Computed values

Within PET-OMat-S+D3(BJ) (machine-learned potential), K₃LiCr₂O₈ [P3̄m1] is found to have an elastic constant C44 of 11.48 GPa, a Poisson's ratio (Hill average) of 0.320, a longitudinal speed of sound in a polycrystal of 4.460 km/s, a transverse speed of sound in a polycrystal of 2.294 km/s and an elastic Debye temperature of 311.2 K.